Computed values

r2SCAN+rVV10 run on aminated monoclinic HfO2(001), with 3.8 bridging NH2 and 3.8 bridging OH per nm², after replacing 3.8 NH2 per nm² by Br, 1.05 nm² cell (remark: from a provisional projection; the starting surface has a lower form) finished: mean ICOHP per Br–Hf bond, added Br with 1 Hf neighbours = -4.26 eV, average Br–Hf ICOBI of added Br atoms coordinated to 1 Hf = 0.77